{"compound": "Rb₂AgVTe₂Se₂", "space_group": "Fdd2", "method": "r2SCAN+rVV10", "formation energy [eV/atom]": -0.84}
{"compound": "Al₄O", "space_group": "P3m1", "method": "r2SCAN+rVV10", "formation energy [eV/atom]": -0.99}
{"compound": "HfTaRu₂", "space_group": "Fm3̄m", "method": "r2SCAN meta-GGA", "formation energy [eV/atom]": -0.59}
{"compound": "Ba₄CuNiTi₂O₁₂", "space_group": "C2/m", "method": "r2SCAN meta-GGA", "formation energy [eV/atom]": -2.56}
{"compound": "MnSi2O5", "space_group": "C2/c", "method": "r2SCAN+U", "formation energy [eV/atom]": -2.79}
{"compound": "CaY7Ag2Si6As4", "space_group": "R3m", "method": "r2SCAN meta-GGA", "formation energy [eV/atom]": -1.07}
{"compound": "MnBe₂P₂", "space_group": "P3̄m1", "method": "r2SCAN meta-GGA", "formation energy [eV/atom]": -0.40}
{"compound": "Rb₄Sc₃Sb₃Se₈", "space_group": "P3̄m1", "method": "r2SCAN+rVV10", "formation energy [eV/atom]": -1.37}
{"compound": "YGe", "space_group": "Pnma", "method": "r2SCAN meta-GGA", "formation energy [eV/atom]": -0.98}
{"compound": "CaCu₅RuV₆O₂₃", "space_group": "P2₁", "method": "r2SCAN+U+rVV10", "formation energy [eV/atom]": -1.76}
{"compound": "Mo₆Co₅Si₂", "space_group": "C2/m", "method": "DFT (PBEsol)", "formation energy [eV/atom]": -0.35}
{"compound": "AcAlF6", "space_group": "R-3", "method": "r2SCAN meta-GGA", "formation energy [eV/atom]": -4.22}
{"compound": "Hf2NbC3", "space_group": "P63/mmc", "method": "r2SCAN meta-GGA", "formation energy [eV/atom]": -0.79}
{"compound": "Hf2Bi", "space_group": "P63/mmc", "method": "DFT (PBEsol)", "formation energy [eV/atom]": -0.09}
{"compound": "Bi₂O(SeO₃)(SeO₄)", "space_group": "P1̄", "method": "HSE06+D3", "formation energy [eV/atom]": -0.95}
{"compound": "SrTh2GeBiSb", "space_group": "P3m1", "method": "r2SCAN+rVV10", "formation energy [eV/atom]": -1.02}
{"compound": "LiGeO₂F", "space_group": "Pm", "method": "r2SCAN meta-GGA", "formation energy [eV/atom]": -2.31}
{"compound": "Hf2RePt", "space_group": "Fm-3m", "method": "r2SCAN meta-GGA", "formation energy [eV/atom]": -0.73}
{"compound": "ThCo", "space_group": "I4₁/amd", "method": "r2SCAN+rVV10", "formation energy [eV/atom]": -0.15}
{"compound": "LuAlF6", "space_group": "R-3", "method": "r2SCAN meta-GGA", "formation energy [eV/atom]": -4.10}
{"compound": "LaYSn₆", "space_group": "Fm3̄m", "method": "r2SCAN meta-GGA", "formation energy [eV/atom]": -0.47}
{"compound": "CeBN₂", "space_group": "P1̄", "method": "r2SCAN meta-GGA", "formation energy [eV/atom]": -1.54}
{"compound": "Sc₂Sn₃Br₁₂", "space_group": "R3c", "method": "r2SCAN+rVV10", "formation energy [eV/atom]": -1.33}
{"compound": "Rb₂₇Li₅Si₃₂", "space_group": "P1", "method": "HSE06 hybrid DFT", "formation energy [eV/atom]": -0.07}
{"compound": "La₃BiO₆", "space_group": "R3̄", "method": "r2SCAN meta-GGA", "formation energy [eV/atom]": -3.05}
{"compound": "Fe₃Pd₄", "space_group": "C2/m", "method": "r2SCAN meta-GGA", "formation energy [eV/atom]": -0.11}
{"compound": "AlGeTe", "space_group": "R3̄m", "method": "r2SCAN+rVV10", "formation energy [eV/atom]": -0.33}
{"compound": "PtAsP", "space_group": "P213", "method": "r2SCAN meta-GGA", "formation energy [eV/atom]": -0.68}
{"compound": "Ba₂Ru₃O₁₀", "space_group": "C2/m", "method": "r2SCAN meta-GGA", "formation energy [eV/atom]": -1.70}
{"compound": "Nd2Ru5B4", "space_group": "Fmmm", "method": "r2SCAN meta-GGA", "formation energy [eV/atom]": -0.50}
{"compound": "Ca₂₆RuC₂₇Se₉", "space_group": "P3m1", "method": "HSE06 hybrid DFT", "formation energy [eV/atom]": -0.60}
{"compound": "TaRh₂B₂", "space_group": "P3₁21", "method": "r2SCAN meta-GGA", "formation energy [eV/atom]": -0.33}